First-principles data

Al2B2N3P (space group Amm2); MACE-MPA-0 (machine-learned potential); lowest optical phonon at the zone centre (negative if imaginary): -124.8 cm⁻¹
Mg2AgCd (space group No. 225), at 4 GPa; PET-MAD-S 1.6 (machine-learned potential); lowest optical phonon at the zone centre (negative if imaginary): 95.70 cm⁻¹
L10 TiGa (space group No. 123), biaxially strained by +1.6% in the (001) plane; PBEsol; lowest optical phonon at the zone centre (negative if imaginary): 199.8 cm⁻¹
Th2SbO2I (space group No. 99); MACE-MPA-0 (machine-learned potential); lowest optical phonon at the zone centre (negative if imaginary): 88.06 cm⁻¹
half-Heusler HfPtGe; PET-OMat-S (machine-learned potential); lowest optical phonon at the zone centre (negative if imaginary): 161.1 cm⁻¹
CdI2-type platinum diselenide; LDA; lowest optical phonon at the zone centre (negative if imaginary): 165.3 cm⁻¹
RhCu (space group No. 187); PBE; lowest optical phonon at the zone centre (negative if imaginary): 97.85 cm⁻¹
PtCuAl4 (space group No. 123); SevenNet-l3i5 (machine-learned potential); lowest optical phonon at the zone centre (negative if imaginary): -67.22 cm⁻¹
niobium disulfide, two-dimensional structure; PET-OMat-S (machine-learned potential); lowest optical phonon at the zone centre (negative if imaginary): 209.4 cm⁻¹
YScIn2N4 (space group No. 10); MACE-MPA-0 (machine-learned potential); lowest optical phonon at the zone centre (negative if imaginary): 85.34 cm⁻¹
CoZnAl (space group No. 216); PBEsol; lowest optical phonon at the zone centre (negative if imaginary): 216.9 cm⁻¹
Sb2SeTe2, two-dimensional structure; PW91; lowest optical phonon at the zone centre (negative if imaginary): 42.18 cm⁻¹
GeO (space group P4/nmm), at 1 GPa; r²SCAN+rVV10; lowest optical phonon at the zone centre (negative if imaginary): 130.4 cm⁻¹
InGaN2 (space group No. 156), +1.5% biaxial strain in (10-10), no Poisson relaxation; PET-MAD-S 1.6 (machine-learned potential); lowest optical phonon at the zone centre (negative if imaginary): 111.9 cm⁻¹
SnSi3C2Ge2 (space group No. 156); PET-OMAD-S (machine-learned potential); lowest optical phonon at the zone centre (negative if imaginary): 64.56 cm⁻¹
WSeTe (space group No. 187), +1% biaxial strain in (0001), no Poisson relaxation; rev-vdW-DF2; lowest optical phonon at the zone centre (negative if imaginary): 21.99 cm⁻¹
Al5P2As3 (space group No. 8); PET-OMat-S (machine-learned potential); lowest optical phonon at the zone centre (negative if imaginary): 83.50 cm⁻¹
TaOS (space group No. 65); CHGNet 0.3.0 (machine-learned potential); lowest optical phonon at the zone centre (negative if imaginary): -69.34 cm⁻¹
LaCu2InO4 (space group No. 12), biaxially strained by -1% in the (001) plane; PBE; lowest optical phonon at the zone centre (negative if imaginary): 70.26 cm⁻¹
scandium aluminate (space group No. 161); PET-OMat-S (machine-learned potential); lowest optical phonon at the zone centre (negative if imaginary): 228.3 cm⁻¹
Ge5Si9 (space group No. 160); MACE-MPA-0 (machine-learned potential); lowest optical phonon at the zone centre (negative if imaginary): 44.96 cm⁻¹
Ge3Sn (space group No. 164); PBEsol; lowest optical phonon at the zone centre (negative if imaginary): 37.48 cm⁻¹
ScAlIn2N4 (space group No. 10), biaxially strained by -2% in the (001) plane; PBE; lowest optical phonon at the zone centre (negative if imaginary): 118.2 cm⁻¹; mean electronic relative permittivity: 8.615
wurtzite cadmium selenide (space group No. 186); PBE+D4; lowest optical phonon at the zone centre (negative if imaginary): 25.64 cm⁻¹
Pb2HfTiO6 (space group P21/c); PBEsol; lowest optical phonon at the zone centre (negative if imaginary): -192.5 cm⁻¹
Mg2ZrGeO6 (space group No. 146); SevenNet-0 (machine-learned potential); lowest optical phonon at the zone centre (negative if imaginary): 156.8 cm⁻¹
cesium strontium fluoride (space group No. 221); WC; lowest optical phonon at the zone centre (negative if imaginary): -27.87 cm⁻¹
alpha-GeTe (space group R3m); PBE; lowest optical phonon at the zone centre (negative if imaginary): 94.03 cm⁻¹
NbHfSiGe (space group Pmmm); PET-MAD-S 1.6 (machine-learned potential); lowest optical phonon at the zone centre (negative if imaginary): -133.3 cm⁻¹
Li3Zn (space group Fm-3m); PBEsol; lowest optical phonon at the zone centre (negative if imaginary): 179.2 cm⁻¹
NbMoS3Se (space group No. 156); GFN1-xTB (tight binding); lowest optical phonon at the zone centre (negative if imaginary): 11.01 cm⁻¹
Ti5NiGe3Si3 (space group No. 44); SevenNet-l3i5 (machine-learned potential) (remark: doubtful: it relaxed to a cell whose proportions differ from the given one's by over 8%); lowest optical phonon at the zone centre (negative if imaginary): -79.25 cm⁻¹